Calculated properties

- VTlCl$_3$ (P6$_3$/mmc): r²SCAN+U+rVV10 maximum spin moment within an atomic sphere 2.42 μ_B, min E(other magnetic orders) − min E(altermagnetic orders) -0.7 meV per magnetic atom